When MgNiO2 in C2/m is calculated with DFT (r2SCAN) (remark: not the ground state), the average Ni-site bond length (6 nearest neighbors) is 2.099 Å.
We ran DFT (PBE) on NiHfTa2O8 in P2 and found that its average Ni-site bond length (6 nearest neighbors) is 2.115 Å.
We ran DFT (PBE) on LuAg2NiO4 in C2/m and found that its average Ni-site bond length (6 nearest neighbors) is 2.034 Å.
We ran DFT (PBEsol) on Ta4Co7Ni in C2/m and found that its average Ni-site bond length (6 nearest neighbors) is 2.347 Å.